Computed values

At the PET-MAD-S 1.6 (machine-learned potential) level, LaNbSe4 (P-4m2) (at 3 GPa) shows a volume of 25 Å³/atom. According to GGA-PBEsol, GaAl2As3 (P3m1, no. 156) (uniaxially strained by +1.6% along [1-100], zero transverse strain) has a hole mass (harmonic mean over directions) of 0.160 m_e, an energy relative to the unstrained cell of 2.298 meV/atom and a uniaxial stress, positive in tension of 2.069 GPa.